DFT results

Compound & Symmetry & Case & Method & Remark & Result \\
\hline
Nb(CH$_{3}$)$_{3}$Cl$_{2}$ + HI → Nb(CH$_{3}$)$_{3}$ClI + HCl (gas-phase protonolysis) & - & - & r2SCAN-D4//ωB97X-D3(BJ) & the same calculation in ωB97M-V missed its lab check on activation energies & enthalpic barrier at 298 K from infinitely separated reactants along the singlet reaction path 44.5 kJ/mol \\
4H-silicon carbide & - & Mg–Si complex (Mg$_{\mathrm{Si}}$–Si$_{\mathrm{C}}$), 4H, Q = 0, Si–C bonds of 1.88–1.89 Å (4 bonds) at the Si site and 1.89 Å (4 bonds) at the C site & r2SCAN & such values missed their lab check & initial-state ΔE$_{B}$(C 1s) w.r.t. perfect crystal (avg. of 2 atoms at r = 2.3 Å from defect center, lower-valued of 2 site types at this r) -0.56 eV; C 1s BE(defective) − BE(pristine), initial state only, single atom, higher-valued of 2 kinds of site at 2.3 Å from the defect centre -0.45 eV; initial-state ΔE$_{B}$(C 1s) w.r.t. perfect crystal (avg. of 4 atoms at r = 3.5 Å from defect center, lower-valued of 2 site types at this r) -0.07 eV; C 1s BE(defective) − BE(pristine), initial state only, single atom, higher-valued of 2 kinds of site at 3.5 Å from the defect centre 0.59 eV \\
Al(dmap)(CH3) adsorbed on Al-terminated θ-CuAl2(001) precovered with 3.3 dmap per nm² & - & 1.83 nm² cell, dmap: 1-dimethylamino-2-propoxide & rev-vdW-DF2 & - & aluminum–carbon bond length in the adsorbate 1.99 Å; longest C-C bond length in the adsorbate 1.54 Å; aluminum–oxygen bond length in the adsorbate 1.79 Å; carbon–oxygen bond length in the adsorbate 1.41 Å; aluminum–nitrogen bond length in the adsorbate 2.10 Å; d$_{max}$(C-N) within the adsorbate 1.49 Å \\
beta-Si$_{3}$N$_{4}$ (0001) (clean surface) & - & C atom (in C2H5; bonded to 3 H and C; one of 3 alike) of reacted AlEt3 (split into Al (on N) and 3 × C2H5 (on Si)), adsorbate coverage of 0.67 per nm² & r2SCAN ΔSCF on r2SCAN+rVV10 geometries & not checked against measurements; the surface is metastable, as it has a lower form; other products may be lower & C 1s core-level shift with respect to C bound to 3 H and one C in gas-phase triethylaluminum -0.57 eV; ΔE$_{i}$ of the C 1s level w.r.t. C bonded to 3 H and C in gaseous AlEt3 0.56 eV; carbon 1s shift, final-state (screening) part, relative to C bonded to 3 H and C in gaseous triethylaluminum -1.13 eV \\
Sb-for-Si substitution at the CSL interface of tetragonal MoSi$_{2}$(110) and WC-type TaN(0001) (N-terminated) & - & Γ = 1/0.71 atoms/nm², 4:9 interface supercell, twisted by 0.1°, TaN lattice strained 2.8% and 2.5% & PBEsol & not checked against measurements; an idealized interface, with no sites tried inside the TaN; the solute relaxes over 1 Å off that site & solute segregation energy to the energetically preferred site from a substitutional site in bulk MoSi$_{2}$ (negative if bound) -1.53 eV \\
cleavage of the B–N bond between B(NH$_{2}$)$_{2}$ and NHB(NH$_{2}$)$_{2}$ by HF$_{2}$⁻ (aq), cluster model of BN & - & 3 additional explicit water molecules, 1 M etchant, associative mechanism & ωB97M-V/SMD//B3LYP-D4 & this method missed its lab check & electronic energy of the entrance-channel complex relative to the separated-reactant asymptote -45.5 kJ/mol; electronic energy of the first saddle point (B–F bond formation) measured from the separated reactants -16.1 kJ/mol; electronic energy of INT1 (adduct) relative to the isolated reactants -73.5 kJ/mol; E$_{el}$(TS2, H transfer) − E$_{el}$(separated reactants) -14.2 kJ/mol; electronic energy of the adduct intermediate IM2 with respect to the separated reactants -24.6 kJ/mol; ΔE$_{el}$ of the H-transfer transition state TS3 vs. separated reactants -23.3 kJ/mol \\
clean GaN(10$\bar{1}$0) slab & - & band of the antisymmetric Ga-N stretch of N bonded to three Ga and Hf (mixed with the skeletal bend at Ga bonded to four N; the 3rd highest in wavenumber of 3 such; 3 modes per cell) at the reacting site after the step Hf(NMe2)4 → Hf(NMe2)3* + NMe2*, A$_{cell}$ = 1.0 nm² & PBEsol & not checked against measurements; the product may have lower forms; rough, from few k-points & I$_{IR}$ per cell (in-plane, x + y) 780 km/mol \\
β-Ga2O3 & C2/m & Fe on Ga's site next to Zr on Ga's site, charge +1, spin 5/2, on the Ga site with 6 O at a mean 2.00 Å and the Ga site with 6 O at a mean 2.00 Å, about C1 symmetry, nucleus: Zr with 6 O at 2.01 to 2.17 Å, part of the defect, 3.13 Å from the atom with the most spin & DD-PBE0 on HSE06 geometries & hardly checked against measurements for such a metal; the isotropic part is numerically unsure by about 3 MHz; the isotropic part lacks core polarization & a$_{iso}$(⁹¹Zr) -1.18 MHz \\
W(110)-(2×1)-O (θ = 1/2, 3-fold hollow sites) & - & N atom (in C2H6N; bonded to 2 C, and to 2 W of the surface) of the adsorbed product of the step Ti(NMe2)4 → Ti(NMe2)3* + NMe2*, adsorbate coverage of 0.88 per nm² & PBEsol ΔSCF on r2SCAN+rVV10 geometries & not checked against measurements; the product may have lower forms & N 1s binding energy shift with respect to N bound to 2 C and one Ti in gas-phase TDMAT (work function of the adsorbate-free surface added) 0.86 eV \\
a-In$_{2}$O$_{3}$ & - & O atom (bonded to 3 In; 2.75 Å from the defect) at interstitial H (charge -1; as a hydroxyl; nearest metals In at 2.5 Å, In at 2.6 Å, In at 2.8 Å, In at 2.9 Å and In at 3.0 Å) & HSE06 on r2SCAN geometries & such values missed their lab check; a learned potential made the glass; it may ionize in a larger cell; metals trap two of the electrons, and in HSE06 such forms are almost never as stable as charge +1; includes a lasting rearrangement of the glass & ¹⁷O NMR quadrupolar coupling parameter C_Q 5.68 MHz \\
reaction NiO(tmeda)* → NiO* + tmeda* on Ni(111) & - & tmeda: tetramethylethylenediamine & rev-vdW-DF2 & the saddle has no imaginary mode on a rigid slab; DFT didn't follow the whole path & Ni–N distance in the transition state, breaking bond 3.49 Å; net QTAIM charge on the adsorbate in the transition state -0.53 e; zero-point vibrational energy correction to the forward reaction barrier -0.13 eV \\
CH$_{3}$CHOH adsorbed on Rh(111) with an F precoverage of 9.9 nm⁻² & - & lateral cell area: 1.01 nm² & r2SCAN+rVV10//rev-vdW-DF2 & the same calculation in rev-vdW-DF2 missed its lab check on clean surfaces; includes a transfer of charge that depends on the cell, and is probably overstated; the slab's lower magnetic state isn't used; it binds differently on the clean surface & adsorption energy penalty vs. the clean surface (positive = weaker binding) -1.08 eV \\